Simulation summary

A Cl–P defect pair (Cl_{C}–P_{Si}) in 4H-silicon carbide (P63mc) (4H polytype, charge +1, spin 1/2, on the hexagonal site of C and the hexagonal site of Si, about Cs symmetry, nucleus: Cl with 3 Si at 2.20 to 2.46 Å, part of the defect, 2.46 Å from the atom with the most spin) was studied in hybrid DFT (HSE06), where its quadrupole coupling eQVzz/h of ³⁵Cl equals 22.4 MHz, its field-gradient asymmetry η equals 0.72, its net spin on the atom (in its Voronoi cell) equals 0.021 electrons, its net s spin on the atom (in its PAW sphere) equals 0.007 electrons, its net p spin on the atom (in its PAW sphere) equals 0.006 electrons and its net d spin on the atom (in its PAW sphere) equals 0.003 electrons. A Cl–Fe defect pair (Cl_{O}–Fe_{Ga}) in β-gallium oxide (charge +1, spin 5/2, on the O site with 3 Ga at a mean 1.91 Å and the Ga site with 6 O at a mean 2.00 Å, about C1 symmetry, nucleus: Cl with 2 Ga at 2.27 to 2.40 Å and 1 Fe at 2.40 Å, part of the defect, 2.4 Å from the atom with the most spin) was studied in r²SCAN on HSE06 geometries, where its quadrupole coupling eQVzz/h of ³⁵Cl equals -14.6 MHz and its net spin on the atom (in its Voronoi cell) equals 0.068 electrons. Within PBEsol on HSE06 geometries, a Cl–Mg defect pair (Cl_{O}–Mg_{Zr}) in monoclinic zirconia (P21/c) (charge 0, spin 1/2, on the O site with 3 Zr at a mean 2.09 Å, about C1 symmetry, nucleus: Cl with 1 Mg at 2.34 Å, 3 Zr at 2.49 to 3.26 Å and 1 O at 2.50 Å, part of the defect, 2.5 Å from the atom with the most spin) (remark: this charge is never the stable one) is found to have a quadrupole coupling eQVzz/h of ³⁵Cl of -18.2 MHz and a net spin on the atom (in its Voronoi cell) of 0.128 electrons.